Simulation summary

Calculations on interstitial hydrogen in amorphous indium gallium oxide (In:Ga = 1:5) (mean across sites) with HISS (remark: a learned potential made the glass; not checked against measurements; some of its traps are shallow in r2SCAN, and may ionise in a larger cell) yield a hydride-to-hydroxyl conversion energy at charge -1 with two electrons trapped beside the OH of -0.16 eV.

Calculations on the gas-phase dissociative ionization e⁻ + SnCp → Sn⁺ + Cp + 2 e⁻ with ωB97M-V//ωB97X-D3(BJ) (remark: not checked against measurements) yield a thermochemical reaction threshold ΔE(0 K) of 9.36 eV.

Calculations on polar orthorhombic (Pca21) HfO2 with Al on 12.5% of the cation sites and compensating vacancies on 3.12% of the O sites (stress-free, one quasi-random Hf28Al4O62 cell, single domain, axis 1 the long one and 3 along the polarization as counted from fluorite) with PBEsol (remark: not checked against measurements; a more distorted form of the stress-free polar phase is lower) yield a d33,f (clamped film, along c) of -7.17 pm/V.

Calculations on Hf in place of one Si atom in the top plane of the Ni/Si-terminated NiSi(111) surface (axes b < a < c) with rev-vdW-DF2 yield a Hf height above the topmost atoms of the clean surface of 0.23 angstrom, a Hf displacement from the ideal lattice site of 0.41 angstrom, a nearest Hf–Ni separation of 2.47 angstrom, a nearest Hf–Si separation of 2.79 angstrom, a q_Bader(Hf) of 1.34 e and a maximal displacement magnitude among host atoms of 0.27 angstrom.

With HSE06 + one-dimensional multiphonon theory, we obtain for the hydrogen interstitial in 4H-silicon carbide (net spin moment: 1 μB for charge 0, 0 μB for charge -1, metastable defect configuration for charge -1) (remark: one charge is never the lowest (negative U); such values missed their lab check badly, and real capture can be far faster) a direct nonradiative multiphonon electron capture cross section at room temperature, initial charge state 0 of 1.1e-18 cm², a direct nonradiative multiphonon electron capture cross section at T = 150 K, initial charge state 0 of 8.9e-19 cm², a direct nonradiative multiphonon electron capture cross section at T = 450 K, initial charge state 0 of 2.4e-18 cm², a Cn (300 K, direct multiphonon capture, defect charge q = 0 before capture) of 2.3e-11 cm³/s and an Ea of the electron capture cross section around 300 K, defect initially in charge state 0 of 0.03 eV.

Calculations on interstitial S in β-Ga2O3 (C2/m) (in the lowest form on its migration path) with PBEsol (remark: a rival form or path lies close; not checked against measurements) yield a lowest principal elastic dipole moment at charge +2 and EF = Ev (positive sign: defect expands the lattice) of 16.6 eV, a middle eigenvalue of the elastic dipole tensor, charge state +2, EF at the valence band maximum (positive for lattice expansion) of 23.1 eV and a maximum principal elastic dipole, charge +2, EF − E_VBM = 0 (positive for expansion) of 25.8 eV.

Calculations on the reaction Cl* + H* → HCl(g) (recombinative desorption) at the two atoms of one dimer (Ge-Cl and Ge-H) on otherwise hydrogen-covered Si₀.₇₅Ge₀.₂₅(001)-(2×1) surface, epitaxially strained to the Si lattice parameter (−1.0%) (2.36 nm² slab cell) with ωB97M-V//r2SCAN+rVV10 (remark: r2SCAN+rVV10 missed its lab check on barriers; one random arrangement of the alloy) yield an activation energy of 2.03 eV, a barrier for the back reaction of the adsorbed products of 0.10 eV and an overall kinetic barrier for reaction and desorption (largest cumulative climb between any state and a later one) of 2.26 eV.

With HSE06 on r2SCAN+rVV10 geometries, we obtain for antipolar orthorhombic (Pbca) Hf0.5Zr0.5O2 with Gd on 6.25% of the cation sites and compensating vacancies on 1.56% of the O sites (clamped to the polar phase's (001) plane at +1% biaxial strain, in its own lowest orientation, one quasi-random Hf15Zr15Gd2O63 cell) (remark: not checked against measurements) a relative energy (polar Pca2_1 film = 0) of -6.6 meV per formula unit.

With r2SCAN + Landauer transport, we obtain for the asymmetric 44.4° grain boundary (1 -11 5)/(-1 -1 1) (Σ21) in CsCl-type NiAl (remark: this method missed its lab check on pure metals' clean boundaries) a RA of 0.744 fΩ m², a mean electron reflectivity seen from the (1 1̄1 5) grain of 42.1 %, a mean electron reflectivity seen from the (1̄ 1̄ 1) grain of 45.6 % and a Landauer conductance per unit area of 0.5892 ×10¹⁵ S/m².

With PBEsol + Landauer transport, we obtain for the Σ99 (557)[1-10] symmetric tilt grain boundary in fcc Rh (remark: the same calculation in r2SCAN missed its lab check) a RA of 0.342 fΩ m², an average electron reflection coefficient of 43.2 % and a Landauer conductance per unit area of 1.264 ×10¹⁵ S/m².

With RPBE, we obtain for the Σ41 (338)[1-10] symmetric tilt grain boundary in bcc Mo (remark: the same calculation in r2SCAN missed its lab check) an EGB of 1.685 J/m².

Calculations on an isolated pair of neutral Ti and Xe atoms (lowest electronic state found, spin-unrestricted) with scalar-relativistic r2SCAN (remark: spin-contaminated, so the true ground state's may differ) yield a difference between the numbers of majority- and minority-spin electrons at 0.3 Å of 0.00, a difference between the numbers of majority- and minority-spin electrons at 0.35 Å of 0.00 and a difference between the numbers of majority- and minority-spin electrons at 1.6 Å of 2.

Calculations on the reaction BuSH → SBu* + H* (by S-H scission; BuSH = butanethiol) on clean Ir(111) (1.02 nm² supercell, gas pressure 10 Pa) with transition-state theory on optB88-vdW//r2SCAN+rVV10 (remark: r2SCAN+rVV10 missed its lab check on sticking probabilities) yield a log₁₀ of the net reaction rate per surface site (s⁻¹) at 150 °C, side reactions ignored of 4.4, a log₁₀ of the net reaction rate per surface site (s⁻¹) at 250 °C, side reactions ignored of 4.4, a log₁₀ of the net reaction rate per surface site (s⁻¹) at 350 °C, side reactions ignored of 4.3 and a log₁₀ of the net reaction rate per surface site (s⁻¹) at 450 °C, side reactions ignored of 4.3.

With r2SCAN + spin-orbit coupling, we obtain for orthorhombic Ga (gallium) (No. 63) (remark: not checked against measurements; the lattice has imaginary phonons at 295 K in one or more functionals) a ballistic conductance per unit area across the (111) plane of 1.08 ×10¹⁵ S/m² and an average Sharvin conductance per unit area over all plane orientations of 1.05 ×10¹⁵ S/m².

Calculations on an O atom (neighbours Ga at 1.86 Å (which has 5 O), In at 2.08 Å (5 O), In at 2.08 Å (5 O)) in amorphous mixed oxide of indium, gallium and zinc in the atomic proportions 1:2:1 (quenched sample no. 2, free of defects, convolved with a 1 eV broadening function, energies calibrated on the observed peak of ZnO) with r2SCAN with a full core hole (remark: not checked against measurements; a learned potential made the glass) yield an O K-edge absorption intensity at the top of peak 1 of 4 (as a cross section) of 0.81 Mb, a cross section at the 2nd of 4 maxima in the O K-edge NEXAFS of 0.64 Mb, a photoabsorption cross-section σ at the 3rd of 4 O K-edge peaks of 0.76 Mb and a σ_abs at the 4th of 4 O K-edge maxima of 0.42 Mb.

Calculations on an isolated pair of neutral Nb and Os atoms (lowest electronic state found) with scalar-relativistic r2SCAN yield an E(next) − E(lowest) for the electron configurations found at R = 1.1 Å of 0.15 eV, an E(next) − E(lowest) for the electron configurations found at R = 1.2 Å of 0.03 eV, an E(next) − E(lowest) for the electron configurations found at R = 1.3 Å of 0.25 eV, an E(next) − E(lowest) for the electron configurations found at R = 1.4 Å of 0.50 eV, an E(next) − E(lowest) for the electron configurations found at R = 1.5 Å of 0.71 eV and an E(next) − E(lowest) for the electron configurations found at R = 1.6 Å of 0.52 eV.

Calculations on the gas-phase reaction e + NbOBr → NbBr + O⁺ + 2e with ωB97M-V//ωB97X-D3(BJ) (remark: not checked against measurements) yield a thermochemical reaction threshold ΔE(0 K) of 21.21 eV.

With RPBE, we obtain for the Si vacancy on Si-terminated FeB-type TiSi(100) (ideal cut, lowest-energy termination) (remark: not checked against measurements; its lowest form is 2 × Si vacancy plus Si adatom; uses lower magnetic states in which it wasn't relaxed; this ideal face wouldn't be stable in equilibrium) an effective formation energy (stoichiometric bulk reference, 300 °C) of -0.06 eV.

With r2SCAN+rVV10//rev-vdW-DF2, we obtain for SiBr₃CH₃(a) → SiBr₂CH₃(a) + Br(a) on the W(110) facet (remark: the same calculation in rev-vdW-DF2 missed its lab check) an Ea from the adsorbed reactant of 0.16 eV and an apparent activation energy relative to the gas-phase reactant of -0.92 eV.

With r2SCAN with semicore states, we obtain for a Zn atom (bonded to 4 O at 1.86 to 2.08 Å) in non-crystalline InGaZnO₄ (undefected host, quenched structure no. 4) (remark: such values missed their lab check; a learned potential made the glass) a ⁶⁷Zn quadrupole coupling constant (C_Q) of -21.2 MHz.

Calculations on Si–N bond cleavage by H₃PO₄ together with H₃O⁺ in the silicon nitride cluster model Si(NH₂)₂(OH)-NHSiH₃ in aqueous solution (3 more waters included explicitly, 1 mol dm⁻³ etchant with its components already associated, proceeds associatively) with ωB97M-V/SMD//B3LYP-D4 (remark: this method missed its lab check; no saddle was found, so a constrained structure stands in for it) yield a ΔG(TS4) vs. separated reactants (Si–N cleavage, 25 °C) of -46.6 kJ/mol.

Calculations on the gas-phase reaction PF5 → PF4 + F with PBE0-D3(BJ) yield a P-F bond length to the leaving ligand in the reactant of 1.580 angstrom, a total WMBO to the leaving ligand of 0.64, a relaxed bond force constant k_relaxed for the bond that dissociates of 491 N/m, a Bader charge of the leaving ligand in the reactant of -0.80 e and an electronic dissociation energy to unrelaxed fragments of 572 kJ/mol.

With r2SCAN, we obtain for interstitial hydrogen near the interface between amorphous HfO₂ and the underlying amorphous InGa₃Zn₂O₈ (on the a-InGa₃Zn₂O₈ side, 1.1 Å from interface 1, bonds: 1 O at charge +1, 2 Zn at charge -1) (remark: one site in one model; one charge is only metastable; the same calculation in HSE06 missed its lab check) an ε(+1/-1) − E_VBM, a-InGa₃Zn₂O₈ of 2.87 eV.

With r2SCAN-D4/SMD//B3LYP-D4, we obtain for water-induced Zr–N bond breaking at an oxidized zirconium nitride surface under aqueous conditions (cluster model: Zr(OH)₃-NHZr(OH)₃) (hydrolysis in pure water, 3 additional explicit water molecules) (remark: this method missed its lab check; no saddle was found, so a constrained structure stands in for it; includes the metal's uptake of water; the metal may hold too few waters; forms with a further bridge, which can be much lower, were left out) a ΔG‡ (Zr–N cleavage, 25 °C, vs. separated reactants) of -89.0 kJ/mol.